Computed values

Within PBE0-D3(BJ)//ωB97X-D3(BJ), gaseous GeH3(NMe2) (name: (dimethylamino)germane) (remark: not checked against measurements) is found to have a first vertical ionization energy of 8.18 eV and an adiabatic ionization potential of 7.58 eV.

gas-phase dissociative attachment (e + FeO(OH) → OH + FeO⁻) was studied in r2SCAN-D4//ωB97X-D3(BJ) (remark: not checked against measurements; a ground state's spin is unsure), where its thermodynamic threshold (T = 0 K) equals 2.41 eV.

The reaction Ru(tmm)(CO)3 → Ru(tmm)(CO)2* + CO* (Ru(tmm)(CO)3 = tricarbonyl(trimethylenemethane)ruthenium) at a full inhibitor layer of butylamine (bound by BuNH2 → C4H10N* + ½ H2; 2.5 per nm²) on bare Ru(0001) (1.57 nm² cell) was studied in rev-vdW-DF2//r2SCAN+rVV10 (remark: not checked against measurements; the inhibitors move aside, over an unknown barrier), where its reaction energy with the products still adsorbed, referenced to the separated reactants equals -2.91 eV.

Within r2SCAN ΔSCF on r2SCAN+rVV10 geometries, a surface Hf atom (bonded to 3 O and 4 F, and to O of the adsorbate; 2.1 Å below the adsorbate-free surface's top heavy atom) beside intact adsorbed hexafluoroacetylacetone (enol) on surface-fluorinated (1̄11)-oriented monoclinic HfO₂ (fluorine areal density 18.3 nm⁻²) (surface coverage 0.76 nm⁻²) (remark: its lab check passed, but had no case like this; the surface is metastable, as it has a lower form; its calibration, in a metal, may not carry over; a bond of the surface opens; less sure for a transition metal in a compound) is found to have a Hf 4f7/2 BE (vs. E_vac of the adsorbate-free surface, one-point calibration to experiment) of 24.91 eV.

gaseous SiOCl(OH) (name: chloro(hydroxo)oxosilicon) was studied in ωB97X-D3(BJ), where its stockholder (Hirshfeld) charge on Si equals 0.59 e, its Hirshfeld net atomic charge of the lone O substituent at the central Si equals -0.48 e, its stockholder (Hirshfeld) charge on Cl equals -0.04 e and its Hirshfeld charge on the hydroxyl group equals -0.07 e.

12.5 cat.% Gd + 6.25 cat.% Ge co-doped tetragonal Hf₀.₅Zr₀.₅O₂ (P42/nmc) with compensating O vacancies on 3.12% of O sites (0 GPa, Hf₁₃Zr₁₃Gd₄Ge₂O₆₂ quasirandom supercell, single configuration) was studied in r2SCAN+rVV10 (remark: not checked against measurements; the tetragonal cell is distorted, and is tetragonal only on average), where its isotropic aggregate bulk modulus, (KV + KR)/2 equals 166 GPa and its isotropic aggregate shear modulus, (GV + GR)/2 equals 47 GPa.

Within rev-vdW-DF2, RhBr₃ (C2/m) (remark: not checked against measurements; has imaginary modes) is found to have an E_f (from solid Rh and Br₂ gas) of -0.67 eV per atom.

an isolated pair of neutral C and Os atoms (lowest electronic state found, head-on collision, by centre-of-mass energy) was studied in scalar-relativistic Hartree-Fock (remark: not checked against measurements; lacks spin-orbit coupling, which matters here), where its minimum internuclear distance at a collision energy of 1 eV equals 1.381 Å, its minimum internuclear distance at a collision energy of 3 eV equals 1.321 Å, its minimum internuclear distance at a collision energy of 10 eV equals 1.203 Å, its minimum internuclear distance at a collision energy of 30 eV equals 1.046 Å and its minimum internuclear distance at a collision energy of 100 eV equals 0.842 Å.

An O atom (bonded to 3 Ga at 1.86 to 2.05 Å) in a-InGaZnO₄ model prepared by cooling at 3 K/ps (quenched sample no. 5, free of defects) was studied in HSE06 on r2SCAN geometries (remark: such values missed their lab check; a learned potential made the glass), where its NQCC C_Q for ¹⁷O equals 3.46 MHz.

Within DFT-r2SCAN, a neutral Ti vacancy in TiSi2 (Fddd) (rich limits set by the pure elements or spontaneous vacancies, ignoring other compounds) (remark: not checked against measurements) is found to have a Ti-rich formation energy of 4.16 eV and a Si-rich formation energy of 2.57 eV.

Within DFT-r2SCAN, an In atom (bonded to 7 O; 3.45 Å from the defect) at an O vacancy holding two H (charge +2; as one H on metal and a hydroxyl; the missing O was bonded to 4 In; nearest metals In at 2.1 Å, In at 2.5 Å, In at 2.8 Å, In at 2.9 Å and In at 3.5 Å) in amorphous In₂O₃ (a-In₂O₃) (remark: such values missed their lab check, which had only other elements; a learned potential made the glass) is found to have a ¹¹⁵In quadrupolar coupling constant C_Q of 102 MHz and an electric-field-gradient (EFG) asymmetry η of 0.71.

Within LAK + Boltzmann transport with a constant mean free path, Pt₃Y₅ (P6₃/mcm) (cell and coordinates from the r²SCAN meta-GGA) (remark: the same calculation in r2SCAN missed its lab check; the mean Hall coefficient's sign depends on the scattering that is assumed; so anisotropic that a polycrystal's value can lie far from the mean) is found to have an effective carrier density derived from the magnitude of the averaged Hall coefficient at 295 K of 10.8 ×10²² cm⁻³ and a Hall-effect mobility at 295 K per nm of carrier mean free path of 0.285 cm²/(V s).

SiHCl3 adsorbed on W(110), with half a layer of O in threefold hollows (2×1) (coverage 0.88 per nm², intact) was studied in vdW-DF2 (remark: not checked against measurements; at best metastable, as a reacted form is lower in r2SCAN+rVV10), where its adsorption energy E_ads (negative = exothermic) equals -0.40 eV.

Within optB88-vdW//rev-vdW-DF2, CH₂CC(ads) on RhAl(110) with Al/Rh termination (remark: the same calculation in rev-vdW-DF2 missed its lab check) is found to have a ΔEf [CH₄(g)/H₂(g) reference] of 4.47 eV.

Within transition-state theory on optB88-vdW//r2SCAN+rVV10, the reaction O-[C5H13O2Si]* + RuCp2 → O-Ru(C5H5)* + [C5H13O2Si]C5H5 (RuCp2 = bis(cyclopentadienyl)ruthenium) at a full inhibitor layer of trimethoxy(propyl)silane (bound by Si(nPr)(OMe)3 + H* → SiC5H13O2* + CH4O; 2.8 per nm²) on amorphous SiO₂ film surface with an areal OH density of 4.1/nm² (10 Pa gas pressure, 1.45 nm² cell) (remark: not checked against measurements; from a constrained structure, not a true saddle; one patch of a glass that a learned potential made; the final products' energy is unknown; the slab has a lower form; with estimated vibrations) is found to have a log10 of the net rate per site in s⁻¹ at 150 °C, for this reaction in the absence of competing ones of -55.0, a log10 of the net rate per site in s⁻¹ at 250 °C, for this reaction in the absence of competing ones of -44.7 and a log10 of the net rate per site in s⁻¹ at 350 °C, for this reaction in the absence of competing ones of -37.6.

layered hexagonal (held flat) Al0.67Sc0.33N with B on 8.33% of the cation sites (clamped to the wurtzite phase's (0001) plane at +2% biaxial strain, one quasi-random Al28Sc16B4N48 cell) was studied in r2SCAN+rVV10, where its mean qB(Al) equals 2.51 e, its mean qB(Sc) equals 1.87 e, its mean qB(B) equals 2.24 e and its mean qB(N) equals -2.27 e.

Within r2SCAN+rVV10, the etch step (*Si)2SiF2 → the surface without it + SiF2(g) (SiF2 leaving; once the site has reacted with 1 F2) on Si(111) with one F on each top Si atom (lateral cell area of 1.15 nm²) (remark: an adsorbed atom starts beneath the surface) is found to have a ΔE_ZPE for the activation barrier of -0.09 eV.

polar orthorhombic (Pca21) ZrO2 with Gd on 6.25% of the cation sites, Ge on 3.12% of the cation sites and compensating vacancies on 1.56% of the O sites (stress-free, one quasi-random Zr29Gd2GeO63 cell, uniform polarization reversal with oxygen crossing the cation planes, through Pbcm) was studied in HSE06 on r2SCAN+rVV10 geometries (remark: not checked against measurements), where its switching barrier Eb equals 155.4 meV per formula unit.

Sb(NH₂)₂(g) dissociating to Sb(NH₂)(g) and NH₂(g) was studied in PBE0-D3(BJ)//ωB97X-D3(BJ) (remark: not checked against measurements; a ground state's spin is unsure), where its bond cleavage energy at 0 K equals 2.55 eV.

H⁻ formation from gas-phase CHFI⁻ by neutral loss of CFI was studied in ωB97M-V//ωB97X-D3(BJ) (remark: not checked against measurements), where its energy of dissociation at 0 K equals 4.15 eV.

An O atom (neighbours Ga at 1.84 Å (which has 4 O), Ga at 1.87 Å (5 O), Ga at 1.94 Å (3 O); 2.93 Å from the defect) at an O vacancy (charge +1; the missing O was bonded to 3 Ga; nearest metals Ga at 1.6 Å, Ga at 2.0 Å, Ga at 2.1 Å, Zn at 3.1 Å and Ga at 3.1 Å) in amorphous Ga-Zn mixed oxide with a molar Ga-to-Zn ratio of 5:1 was studied in DFT-r2SCAN (remark: a learned potential made the glass; this form is never the stable one in HSE06), where its integrated s spin density within the atom's PAW sphere equals 0.009 electrons and its p-electron spin moment of the atom within its PAW sphere equals 0.041 electrons.

gaseous AlMe2F (name: fluorodimethylaluminium) was studied in CCSD(T)//ωB97X-D3(BJ) (remark: not checked against measurements; the ion is at best metastable), where its AEA equals 0.10 eV and its vertical photodetachment energy of the anion equals 0.90 eV.

Within r2SCAN-D4//PBE0-D3(BJ), the gas-phase reaction BCl3 + H2S → BCl2(SH) + HCl (remark: not checked against measurements; the barrier from the reactants' complex may be much higher) is found to have an enthalpy of activation at 298 K (one step, relative to separated reactants) of 66.9 kJ/mol.

the reaction TaNBr* + H* → TaN* + HBr* on N-terminated ε-TaN(10-11) was studied in rev-vdW-DF2 (remark: this method missed its lab check; probably too high; only an estimate, as no saddle converged), where its ETS − EIS, with the reactants adsorbed separately as the initial state equals 3.37 eV.

the Σ19 (331)[1-10] symmetric tilt grain boundary in rock-salt TiC was studied in DFT-PBEsol (remark: not checked against measurements), where its grain-boundary energy, γGB equals 2.072 J m-2.

Pb on Zr's site in monoclinic ZrO2 (P21/c) (in its lowest form at each charge) was studied in DFT-HSE06 (remark: it may have changed its form; not checked against measurements), where its thermodynamic transition level ε(0/-2) relative to the valence band maximum under -2% biaxial strain in the (001) plane equals 3.413 eV.

Within TASK, Pd₂YSi₂ (I4/mmm) (remark: not checked against measurements) is found to have a Sharvin conductance per unit area through the (001) plane of 0.819 ×10¹⁵ S/m², a Sharvin conductance per unit area through the (100) plane of 0.560 ×10¹⁵ S/m², a Sharvin conductance per unit area through the (110) plane of 0.542 ×10¹⁵ S/m², a Sharvin conductance per unit area through the (101) plane of 0.620 ×10¹⁵ S/m², a Sharvin conductance per unit area through the (111) plane of 0.565 ×10¹⁵ S/m² and a ⟨G/A⟩ in the ballistic limit, averaged over all plane normals of 0.663 ×10¹⁵ S/m².

Within r2SCAN+rVV10, a Mo atom (bonded to 5 Cl, and to 3 Cu of the surface) of intact adsorbed MoCl5 on clean Cu(111) (surface coverage 1.14 nm⁻²) is found to have a shortest Mo–Cl bond of 2.30 Å, a largest bonded Mo–Cl distance of 2.53 Å, a minimum Mo–Cu bond distance to the substrate of 2.61 Å, a longest Mo–Cu bond length to the surface of 2.97 Å and a height above the topmost non-hydrogen atom of the adsorbate-free surface of 2.3 Å.

Within ωB97X-D3(BJ), gaseous SnMe3(OH)⁺ (doublet, cation of: hydroxotrimethyltin) is found to have a stockholder (Hirshfeld) charge on Sn of 0.75 e, a least positive partial charge on a single methyl ligand from Hirshfeld population analysis of 0.05 e, a max. Hirshfeld charge on one Me ligand of 0.28 e, a Hirshfeld charge on the hydroxyl group of -0.15 e, an unpaired spin population on tin from Hirshfeld analysis of 0.14 and a minimum Hirshfeld spin population of an individual coordinated methyl group of 0.04.

Within DFT-PBEsol, Ni substituting for Si at the asymmetric 104° grain boundary (2 -3 5)/(-1 0 -1) in MnP-type NiSi (lowest-energy of the configurations sampled, 6.33 antisite atoms nm⁻²) (remark: not checked against measurements; may depend on the cell's size) is found to have a mean energy of segregation per antisite defect from a substitutional lattice site in bulk NiSi (negative if exothermic) of -1.33 eV.

Within optB88-vdW//rev-vdW-DF2, cyclo[CH₂CH₂CH₂CH₂CH]* → cyclo[CH₂CH₂CH₂CHCH]* + H* on the Si-terminated (110) surface of Mo₃Si (remark: the same calculation in rev-vdW-DF2 missed its lab check) is found to have an Ea from the adsorbed reactant of 1.19 eV.

Within ωB97M-V/C-PCM//B3LYP-D4 with no outer waters, [In(H₂O)₆]³⁺ + H₃SiO₄⁻ ⇌ [In(H₃SiO₄)(H₂O)₅]²⁺ + H₂O in water (ligand, in any protonation state: silicate) (remark: the same calculation in ωB97M-V/SMD missed its lab check) is found to have a binding constant expressed as log10 K at 25 °C of 28.5.